Simulation summary

* the gas-phase oxidative addition Mo(CO)5 + H2S → MoH(SH)(CO)5: ωB97X-D3(BJ) (remark: the path may end in a higher isomer of the product) reaction entropy at 298 K and 1 bar -136.6 J/(mol K), zero-point contribution to the reaction enthalpy 4.4 kJ/mol
* the gas-phase protolysis Hf(NH2)2I2 + NH3 → Hf(NH2)3I + HI: ωB97X-D3(BJ) reaction entropy at 298 K and 1 bar -4.7 J/(mol K), zero-point contribution to the reaction enthalpy -12.2 kJ/mol
* gas-phase reaction Ga(C₂H₅)₃ + HBr → Ga(C₂H₅)₂Br + C₂H₆: ωB97X-D3(BJ) reaction entropy at 298 K and 1 bar 1.7 J/(mol K), zero-point contribution to the reaction enthalpy 15.1 kJ/mol
* gas-phase oxidative addition Ru(dmbd)(CO)2 + GeH4 → RuH(GeH3)(dmbd)(CO)2, dmbd: 2,3-dimethylbutadiene: ωB97X-D3(BJ) (remark: the bond is only partly broken in the product) reaction entropy at 298 K and 1 bar -164.5 J/(mol K), zero-point contribution to the reaction enthalpy 9.3 kJ/mol
* the gas-phase ligand exchange Sn(CH3)4 + Zn(C2H5)2 → Sn(C2H5)(CH3)3 + Zn(C2H5)(CH3): ωB97X-D3(BJ) reaction entropy at 298 K and 1 bar 21.0 J/(mol K), zero-point contribution to the reaction enthalpy -0.7 kJ/mol
* the gas-phase oxidative addition Rh(EtCp) + H2O → RhH(EtCp)(OH): ωB97X-D3(BJ) reaction entropy at 298 K and 1 bar -168.0 J/(mol K), zero-point contribution to the reaction enthalpy 5.8 kJ/mol
* gas-phase formation of TiH₄ and SiH₃F from TiH₃F and SiH₄ via ligand exchange: ωB97X-D3(BJ) reaction entropy at 298 K and 1 bar 0.4 J/(mol K), zero-point contribution to the reaction enthalpy -3.6 kJ/mol
* gas-phase protolytic ligand exchange between RhCl(PF₃)₂ and CH₃CH(CH₃)OH forming Rh(CH₃CH(CH₃)O)(PF₃)₂ and HCl: ωB97X-D3(BJ) reaction entropy at 298 K and 1 bar -41.1 J/(mol K), zero-point contribution to the reaction enthalpy -14.1 kJ/mol
* gas-phase formation of Co(C₂H₅)Cl and Al(C₂H₅)₂Cl from CoCl₂ and Al(C₂H₅)₃ via ligand exchange: ωB97X-D3(BJ) reaction entropy at 298 K and 1 bar 25.0 J/(mol K), zero-point contribution to the reaction enthalpy -0.1 kJ/mol
* the gas-phase oxidative addition Ru(cod)(CO)2 + SiH2Cl2 → RuH(SiHCl2)(cod)(CO)2, cod: 1,5-cyclooctadiene: ωB97X-D3(BJ) reaction entropy at 298 K and 1 bar -189.0 J/(mol K), zero-point contribution to the reaction enthalpy 8.0 kJ/mol
* vapor-phase silylation Ni(acac)2 + SiH₂Cl₂ → Ni(SiHCl₂)(acac) + Hacac, Hacac: acetylacetone (enol), acac: acetylacetonate: ωB97X-D3(BJ) (remark: a ground state's spin is unsure; an atom bridges the metal and another atom in the product) reaction entropy at 298 K and 1 bar 0.8 J/(mol K), zero-point contribution to the reaction enthalpy 8.1 kJ/mol
* the gas-phase oxidative addition RuCl4 + N2H4 → Ru(NH2)2Cl4: ωB97X-D3(BJ) (remark: a ground state's spin is unsure; spin-contaminated; a species has a lower, rearranged form; the path may end in a higher isomer of the product) reaction entropy at 298 K and 1 bar -148.9 J/(mol K), zero-point contribution to the reaction enthalpy -5.1 kJ/mol
* gas-phase formation of Ir(CH₃)F₅ and In(CH₃)₂F from IrF₆ and In(CH₃)₃ via ligand exchange: ωB97X-D3(BJ) reaction entropy at 298 K and 1 bar 23.3 J/(mol K), zero-point contribution to the reaction enthalpy 2.2 kJ/mol
* gas-phase reaction Hf(CH3O)(MeCp)2(CH3) + Si(O)(OSiH3)2 → Hf(OSi(CH3)(OSiH3)2)(CH3O)(MeCp)2, second reactant: a molecular model of a silanone, which is an Si=O; surface modeled: silica: ωB97X-D3(BJ) reaction entropy at 298 K and 1 bar -213.2 J/(mol K), zero-point contribution to the reaction enthalpy 10.2 kJ/mol
* gas-phase abstraction Ti(N(CH3)2)2Cl2 + CH3 → Ti(N(CH3)2)2Cl + CH3Cl: ωB97X-D3(BJ) reaction entropy at 298 K and 1 bar 14.2 J/(mol K), zero-point contribution to the reaction enthalpy 15.2 kJ/mol
* the gas-phase ligand exchange In(C2H5)F2 + Zn(C2H5)2 → In(C2H5)2F + Zn(C2H5)F: ωB97X-D3(BJ) reaction entropy at 298 K and 1 bar -5.3 J/(mol K), zero-point contribution to the reaction enthalpy 1.5 kJ/mol
* gas-phase reaction Rh(OAc)3 + H2 → RhH(OAc)2 + AcOH: PBE0-D3(BJ) (remark: not checked against measurements) reaction entropy at 298 K and 1 bar 74 J/(mol K)
* the gas-phase abstraction Pt(MeCp)(CH3)3 + CF3 → Pt(cyclo[C(CH2)CHCHCHCH])(CH3)3 + CHF3: ωB97X-D3(BJ) reaction entropy at 298 K and 1 bar -3.2 J/(mol K), zero-point contribution to the reaction enthalpy -0.8 kJ/mol
* gas-phase oxidative addition of N₂H₄ to Pt(CH₃)₂(CO) to form Pt(CH₃)₂(NH₂)₂(CO): ωB97X-D3(BJ) reaction entropy at 298 K and 1 bar -175.8 J/(mol K), zero-point contribution to the reaction enthalpy 3.8 kJ/mol
* gas-phase ligand exchange Al(CH3CH(CH3)O)(CH3)2 + SiCl(CH3)3 → Al(CH3CH(CH3)O)(CH3)Cl + Si(CH3)4: ωB97X-D3(BJ) reaction entropy at 298 K and 1 bar -36.4 J/(mol K), zero-point contribution to the reaction enthalpy 4.2 kJ/mol
* gas-phase reaction W(CH₃O)Br₄ + CH₃OH → W(CH₃O)₂Br₃ + HBr: ωB97X-D3(BJ) reaction entropy at 298 K and 1 bar -22.8 J/(mol K), zero-point contribution to the reaction enthalpy -9.1 kJ/mol
* the gas-phase protolysis SiBr4 + (CH3)2NNH2 → SiBr3NHN(CH3)2 + HBr: ωB97X-D3(BJ) reaction entropy at 298 K and 1 bar -13.9 J/(mol K), zero-point contribution to the reaction enthalpy -13.5 kJ/mol
* gas-phase reaction HfH₂I₂ + H₂ → HfH₃I + HI: ωB97X-D3(BJ) reaction entropy at 298 K and 1 bar 23.9 J/(mol K), zero-point contribution to the reaction enthalpy 0.5 kJ/mol
* gas-phase formation of Mo(CH₃)₄F₂ and Al(CH₃)₂F from Mo(CH₃)₃F₃ and Al(CH₃)₃ via ligand exchange: ωB97X-D3(BJ) reaction entropy at 298 K and 1 bar -6.0 J/(mol K), zero-point contribution to the reaction enthalpy 4.9 kJ/mol